Compound  Symmetry  Case  experiment  Functional  Remark  Result
Cd₂Pb₂STe₃  P3m1, No. 156  -  -  r2SCAN  -  mean electron effective mass 0.49 electron masses
YAg₂Zn₂  I4/mmm, No. 139  -  -  SevenNet-l3i5 (machine-learned potential)  without LO-TO splitting  highest zone-center phonon frequency 224 cm⁻¹
CaYAu₂Li₂  Cm, No. 8  -  -  HISS  -  calculated band gap 0.00 eV
HfSnS₃Se  Pm, No. 6  -  -  GW (G0W0@HSE06)  -  calculated smallest direct gap 1.983 eV
Ga2Te2S  Cc  -  -  r2SCAN+D3(BJ)  doubtful: it includes the strain energy of another functional's geometry  formation energy -0.55 eV per atom
HfMo₅Ge₂  P4̄m2, No. 115  -  -  MACE-MPA-0 (machine-learned potential)  -  volume 15.9 Å³ per atom
TiIr  Pm3̄m, No. 221  -  -  HSE06  doubtful  mean Fermi velocity 3.219 10⁵ m/s
LuCo₄Au  F4̄3m, No. 216  -  -  HSE06  -  lowest optical phonon at the zone centre (negative if imaginary) -152.9 cm⁻¹
Sc6O  P-31m  -  -  r2SCAN  -  volume 21.0 Å³ per atom
Ba₂ZnO₂Cl₂  C2/m, No. 12  -  -  MACE-MPA-0 (machine-learned potential)  -  shear modulus (Hill average) 11.80 GPa; Young's modulus (Hill average) 31.62 GPa; Poisson's ratio (Hill average) 0.340; longitudinal speed of sound in a polycrystal 3.363 km/s; transverse speed of sound in a polycrystal 1.656 km/s; elastic Debye temperature 190.8 K
LaAlO₃  R3̄, No. 148  -  LaAlO3 (phase not stated): static permittivity 24.2 (single crystal, 77 K)  r2SCAN  -  static dielectric constant 21.6
ScLiS2  P3m1  -  -  PBEsol  -  lowest optical phonon at the zone centre (negative if imaginary) 164.6 cm⁻¹; mean electronic relative permittivity 6.192; long-wavelength refractive index (mean over directions) 2.488; birefringence (extraordinary less ordinary index) -0.506
CdBe4SSe4  I-4m2  -  -  DD-r2SCANH  -  calculated band gap 3.75 eV
CsRbH₄N₂  Pm, No. 6  -  -  PET-OMAD-S (machine-learned potential)  -  formation energy -0.40 eV per atom
Ga₂Al₃N₅  R3m, No. 160  -  -  PET-OMAD-S (machine-learned potential)  -  volume 10.8 Å³ per atom
CaZrSn₂O₇  C2, No. 5  -  -  r2SCAN  without LO-TO splitting  highest zone-center phonon frequency 842 cm⁻¹
GaSb₃STe₅  R3m, No. 160  at p = 2 GPa  -  r2SCAN+rVV10  -  density of states within about 0.2 eV of the Fermi level 0.123 states/eV per atom
ScCoIr₂B₂  Cccm, No. 66  (010) plane strained biaxially by -1%  -  PET-OMat-S (machine-learned potential)  -  volume 12.1 Å³ per atom
Hf₂N₂S  P3̄m1, No. 164  -  -  HSEsol  -  calculated smallest direct gap 2.888 eV
La₂Cr₄Si₃GeC₂  I4mm, No. 107  -  -  PBEsol  -  longitudinal speed of sound in a polycrystal 7.057 km/s; transverse speed of sound in a polycrystal 4.338 km/s; elastic Debye temperature 587.4 K
CaAg₂  Imma, No. 74  biaxially strained by +3% in the (010) plane, cell otherwise fixed  -  LDA  -  calculated band gap 0.00 eV
TaSe2  R-3m  +3% biaxial strain in the (0001) plane  -  LDA  -  density of states within about 0.2 eV of the Fermi level 0.652 states/eV per atom; mean Fermi velocity 4.241 10⁵ m/s
BaSr7Sn16  Pm  -  -  r2SCAN  -  volume 34.0 Å³ per atom
BaScPt2Zn  I-4m2  -  -  BEEF-vdW  -  volume 23.2 Å³ per atom